First-principles data

Ga₂Na₂Se₃Te (C2) by HISS → bulk elastic modulus 31 GPa
Ag₂Ga₂STe₃ (C2) by PBEsol → bulk elastic modulus 52 GPa